DFT results

Q: What does DFT-PBEsol give for intragranular diffusion of In in bulk Rh (remark: the same calculation in r2SCAN missed its lab check)?
A: The activation energy for migration of the In–vacancy pair on Rh sites is 2.02 eV.